amorphous SiO2 film surface with an areal OH density of 4.1/nm², reaction O-[C5H15N2Si]* + HfCl4 → O-HfCl3* + [C5H15N2Si]Cl at a full inhibitor layer of tris(dimethylamino)(methyl)silane (bound by SiMe(NMe2)3 + H* → SiC5H15N2* + C2H7N; 1.4 per nm²), less one molecule per cell,, in-plane cell area 1.45 nm², pressure of the gas 10 Pa
functional: transition-state theory on r2SCAN+rVV10
remark: not checked against measurements; one patch of a glass that a learned potential made; the slab has a lower form; with estimated vibrations
log10 of the prefactor of the reaction from the adsorbed state in s⁻¹ at 250 °C: 13.1
log10 of the rate constant from the adsorbed state in s⁻¹ at 250 °C: -5.3

Ru (0001), bare, reaction Ru(C6H6)(chd) → C12H13Ru* + H* (by C-H scission; Ru(C6H6)(chd) = (benzene)(1,3-cyclohexadiene)ruthenium) at a full inhibitor layer of acetic acid (bound by AcOH → C2H3O2* + ½ H2; 7.6 per nm²), in-plane cell area 1.57 nm², pressure of the gas 10 Pa
functional: transition-state theory on r2SCAN+rVV10
remark: not checked against measurements; from a constrained structure, not a true saddle; the inhibitors move aside, over an unknown barrier; with estimated vibrations
log10 of the prefactor of the reaction from the adsorbed state in s⁻¹ at 250 °C: 12.9
log10 of the rate constant from the adsorbed state in s⁻¹ at 250 °C: -50.6

W (110), bare, reaction HfCl4 → HfCl3* + Cl* at a full inhibitor layer of diethyl disulfide (bound by Et2S2 → 2 C2H5S*; 2.7 per nm²), in-plane cell area 1.48 nm², pressure of the gas 10 Pa
functional: transition-state theory on r2SCAN+rVV10
remark: not checked against measurements; from a constrained structure, not a true saddle; the inhibitors move aside, over an unknown barrier; the top may be a constrained point on the way into the layer; with estimated vibrations
log10 of the prefactor of the reaction from the adsorbed state in s⁻¹ at 250 °C: 12.1
log10 of the rate constant from the adsorbed state in s⁻¹ at 250 °C: 8.6